Simulation summary

When an O atom (bonded to 3 In; to 4 In without the defect; 3.98 Å from the defect) at an O vacancy holding two H (charge 0; as two H on metals; the missing O was bonded to 1 In, 1 Ga and 2 Zn; nearest metals Zn at 1.9 Å, Ga at 1.9 Å, Zn at 2.2 Å, In at 2.8 Å and Ga at 3.4 Å) in amorphous In-Ga-Zn oxide (In:Ga:Zn = 3:1:2) is calculated with HSE06 on r2SCAN geometries (remark: such values missed their lab check; a learned potential made the glass; the sign means little, as η is near 1), the ¹⁷O quadrupole coupling C_Q (eQV_zz/h) is 3.13 MHz. When an O atom (bonded to 4 Zn at 1.93 to 2.00 Å) in amorphous In-Ga-Zn oxide (In:Ga:Zn = 1:3:2) (defect-free, quenched sample 7) is calculated with LAK on r2SCAN geometries (remark: such values missed their lab check; a learned potential made the glass), the ¹⁷O quadrupole coupling C_Q (eQV_zz/h) is -1.75 MHz. When an O atom (bonded to 1 Ga and 3 Zn at 1.87 to 2.06 Å) (the higher in coupling of 2 such) in amorphous oxide of Ga and Zn in the atomic ratio 1:5 (defect-free, quenched sample 1) is calculated with HSE06 on r2SCAN geometries (remark: such values missed their lab check; a learned potential made the glass), the ¹⁷O quadrupole coupling C_Q (eQV_zz/h) is 2.21 MHz. We ran HSE06 on r2SCAN geometries on an O atom (bonded to 4 In; 3.74 Å from the defect) at an O vacancy holding two H (charge 0; as two H on metals; the missing O was bonded to 3 In; nearest metals In at 1.9 Å, In at 2.1 Å, In at 2.1 Å, In at 3.7 Å and In at 3.7 Å) in amorphous oxide of In and Ga in the atomic ratio 3:1 (remark: such values missed their lab check; a learned potential made the glass) and found that its ¹⁷O quadrupole coupling C_Q (eQV_zz/h) is -1.77 MHz. We ran r2SCAN with semicore states on an O atom (bonded to 2 Ga and 1 Zn at 1.82 to 2.01 Å) in amorphous InGaZnO4 of low density (5.24 g/cm³) (defect-free, quenched sample 6) (remark: such values missed their lab check; a learned potential made the glass) and found that its ¹⁷O quadrupole coupling C_Q (eQV_zz/h) is 4.26 MHz. We ran HSE06 on r2SCAN geometries on an O atom (bonded to 2 Ga and 1 Zn at 1.82 to 2.00 Å) in amorphous Ga-Zn oxide (Ga:Zn = 5:1) (defect-free, quenched sample 1) (remark: such values missed their lab check; a learned potential made the glass) and found that its ¹⁷O quadrupole coupling C_Q (eQV_zz/h) is 5.62 MHz. We ran r2SCAN on an O atom (bonded to 1 In and 3 Zn; 2.72 Å from the defect) at an O vacancy (charge +2; the missing O was bonded to 4 Zn; nearest metals Zn at 2.4 Å, Zn at 2.5 Å, Zn at 2.5 Å, Zn at 2.6 Å and Zn at 2.8 Å) in amorphous oxide of In and Zn in the atomic ratio 1:3 (remark: such values missed their lab check; a learned potential made the glass) and found that its ¹⁷O quadrupole coupling C_Q (eQV_zz/h) is 1.43 MHz and its EFG asymmetry parameter η is 0.42. When an O atom (bonded to 2 In and 1 Zn; 3.42 Å from the defect) at interstitial H (charge -1; as H on metal; nearest metals In at 1.8 Å, In at 2.2 Å, Zn at 2.4 Å, In at 2.5 Å and In at 3.1 Å) in amorphous In-Ga-Zn oxide (In:Ga:Zn = 4:2:3) is calculated with LAK on r2SCAN geometries (remark: such values missed their lab check; a learned potential made the glass; usually not the lowest form at this charge), the ¹⁷O quadrupole coupling C_Q (eQV_zz/h) is 4.48 MHz. We ran r2SCAN on an O atom (bonded to 1 In and 2 Ga at 1.85 to 2.21 Å) in amorphous oxide of In and Ga in the atomic ratio 2:1 (defect-free, quenched sample 1) (remark: such values missed their lab check; a learned potential made the glass) and found that its ¹⁷O quadrupole coupling C_Q (eQV_zz/h) is 5.54 MHz and its EFG asymmetry parameter η is 0.29. When an O atom (bonded to 2 Ga and 2 Zn; to 1 Ga and 2 Zn without the defect; 3.93 Å from the defect) at interstitial H (charge -1; as H on metal; nearest metals Zn at 1.7 Å, Zn at 1.8 Å, Zn at 1.9 Å, Ga at 3.1 Å and Ga at 3.5 Å) in amorphous Ga-Zn oxide (Ga:Zn = 2:1) is calculated with LAK on r2SCAN geometries (remark: such values missed their lab check; a learned potential made the glass; usually not the lowest form at this charge; includes a lasting rearrangement of the glass), the ¹⁷O quadrupole coupling C_Q (eQV_zz/h) is 2.88 MHz. We ran r2SCAN on an O atom (bonded to 3 In; 2.95 Å from the defect) at an O vacancy holding one H (charge +1; as H on metal; the missing O was bonded to 4 In; nearest metals In at 1.8 Å, In at 2.6 Å, In at 2.6 Å, In at 3.6 Å and In at 3.6 Å) in non-crystalline In2O3 (remark: such values missed their lab check; a learned potential made the glass; includes a lasting rearrangement of the glass) and found that its ¹⁷O quadrupole coupling C_Q (eQV_zz/h) is 5.34 MHz and its EFG asymmetry parameter η is 0.53. When an O atom (bonded to 2 In and 2 Zn at 1.99 to 2.16 Å) in amorphous oxide of In and Zn in the atomic ratio 1:1 (defect-free, quenched sample 4) is calculated with HSE06 on r2SCAN geometries (remark: such values missed their lab check; a learned potential made the glass), the ¹⁷O quadrupole coupling C_Q (eQV_zz/h) is 3.69 MHz. We ran LAK on r2SCAN geometries on an O atom (bonded to 3 In and 1 Zn; 3.90 Å from the defect) at an O vacancy holding two H (charge 0; as two H on metals; the missing O was bonded to 4 In; nearest metals In at 2.1 Å, In at 2.2 Å, In at 2.7 Å, In at 3.0 Å and In at 3.5 Å) in amorphous oxide of In and Zn in the atomic ratio 2:1 (remark: such values missed their lab check; a learned potential made the glass; the structure isn't a minimum in HSE06) and found that its ¹⁷O quadrupole coupling C_Q (eQV_zz/h) is -2.67 MHz. We ran r2SCAN on an O atom (bonded to 1 Ga and 3 Zn; 3.46 Å from the defect) at interstitial H (charge -1; as a hydroxyl; nearest metals In at 2.5 Å, In at 2.6 Å, Zn at 2.6 Å, Zn at 2.8 Å and In at 2.9 Å) in amorphous In-Ga-Zn-O (In:Ga:Zn = 1:1:2) (remark: such values missed their lab check; a learned potential made the glass; metals trap two of the electrons, and in HSE06 such forms are almost never as stable as charge +1) and found that its ¹⁷O quadrupole coupling C_Q (eQV_zz/h) is -2.34 MHz and its EFG asymmetry parameter η is 0.55. We ran LAK on r2SCAN geometries on an O atom (bonded to 4 In at 2.13 to 2.25 Å) in amorphous In-Ga-Zn-O (In:Ga:Zn = 10:1:1) (defect-free, quenched sample 1) (remark: such values missed their lab check; a learned potential made the glass; the sign means little, as η is near 1) and found that its ¹⁷O quadrupole coupling C_Q (eQV_zz/h) is 2.40 MHz. We ran HSE06 on r2SCAN geometries on an O atom (bonded to 2 In and 1 Ga; 3.50 Å from the defect) at interstitial H (charge +1; as a hydroxyl; nearest metals In at 2.5 Å, In at 2.6 Å, In at 2.8 Å, Ga at 3.1 Å and In at 3.1 Å) in amorphous In-Ga-Zn-O (In:Ga:Zn = 4:1:1) (remark: such values missed their lab check; a learned potential made the glass) and found that its ¹⁷O quadrupole coupling C_Q (eQV_zz/h) is 5.00 MHz. We ran HSE06 on r2SCAN geometries on an O atom (bonded to 2 In and 2 Ga; to 2 In and 1 Ga without the defect; 2.96 Å from the defect) at interstitial H (charge -1; as a hydroxyl; nearest metals Ga at 2.3 Å, Ga at 2.5 Å, In at 2.7 Å, Ga at 2.9 Å and In at 3.1 Å) in amorphous oxide of In and Ga in the atomic ratio 1:2 (remark: such values missed their lab check; a learned potential made the glass; metals trap two of the electrons, and in HSE06 such forms are almost never as stable as charge +1) and found that its ¹⁷O quadrupole coupling C_Q (eQV_zz/h) is 3.46 MHz. We ran LAK on r2SCAN geometries on an O atom (bonded to 3 Ga; 3.85 Å from the defect) at an O vacancy (charge 0; the missing O was bonded to 4 Ga; nearest metals Ga at 1.4 Å, Ga at 2.0 Å, Ga at 2.1 Å, Ga at 2.2 Å and Ga at 3.4 Å) in non-crystalline Ga2O3 (remark: such values missed their lab check; a learned potential made the glass) and found that its ¹⁷O quadrupole coupling C_Q (eQV_zz/h) is 5.41 MHz. When an O atom (bonded to 3 In at 2.09 to 2.14 Å) in amorphous In-Ga-Zn-O (In:Ga:Zn = 3:1:1) (defect-free, quenched sample 4) is calculated with r2SCAN with semicore states (remark: such values missed their lab check; a learned potential made the glass), the ¹⁷O quadrupole coupling C_Q (eQV_zz/h) is 5.66 MHz. We ran r2SCAN on an O atom (bonded to 3 Ga; 2.52 Å from the defect) at an O vacancy holding two H (charge +2; as one H on metal and a hydroxyl; the missing O was bonded to 3 Ga; nearest metals Ga at 2.0 Å, Ga at 2.2 Å, Ga at 2.6 Å, Ga at 3.2 Å and Ga at 3.4 Å) in amorphous oxide of In and Ga in the atomic ratio 1:5 (remark: such values missed their lab check; a learned potential made the glass) and found that its ¹⁷O quadrupole coupling C_Q (eQV_zz/h) is 5.71 MHz and its EFG asymmetry parameter η is 0.69. When an O atom (bonded to 1 Ga and 2 Zn at 1.84 to 1.98 Å) in amorphous In-Ga-Zn-O (In:Ga:Zn = 1:3:6) (defect-free, quenched sample 3) is calculated with r2SCAN with semicore states (remark: such values missed their lab check; a learned potential made the glass), the ¹⁷O quadrupole coupling C_Q (eQV_zz/h) is 4.19 MHz. When an O atom (bonded to 1 Ga and 2 Zn; to 2 Ga and 1 Zn without the defect; 1.66 Å from the defect) at an O vacancy (charge +2; the missing O was bonded to 1 Ga and 2 Zn; nearest metals Ga at 1.8 Å, Zn at 2.1 Å, Zn at 2.2 Å, Ga at 3.2 Å and Zn at 3.5 Å) in amorphous oxide of Ga and Zn in the atomic ratio 1:1 is calculated with HSE06 on r2SCAN geometries (remark: such values missed their lab check; a learned potential made the glass), the ¹⁷O quadrupole coupling C_Q (eQV_zz/h) is 5.41 MHz. When an O atom (of a hydroxyl; neighbours Zn at 1.99 Å (which has 4 O), Zn at 2.03 Å (5 O); H at 0.969 Å; 0.97 Å from the defect) at interstitial H (charge -1; as a hydroxyl; nearest metals Zn at 2.4 Å, Zn at 2.4 Å, Ga at 3.1 Å, In at 3.4 Å and Ga at 3.4 Å) in amorphous In-Ga-Zn-O (In:Ga:Zn = 1:1:4) is calculated with HSE06 on r2SCAN geometries (remark: such values missed their lab check; a learned potential made the glass; metals trap two of the electrons, and in HSE06 such forms are almost never as stable as charge +1; the sign means little, as η is near 1), the ¹⁷O quadrupole coupling C_Q (eQV_zz/h) is 6.84 MHz and the EFG asymmetry parameter η is 0.90. We ran LAK on r2SCAN geometries on an O atom (bonded to 2 In and 1 Ga at 1.86 to 2.14 Å) in amorphous In-Ga-Zn-O (In:Ga:Zn = 2:1:1) (defect-free, quenched sample 1) (remark: such values missed their lab check; a learned potential made the glass) and found that its ¹⁷O quadrupole coupling C_Q (eQV_zz/h) is 5.34 MHz.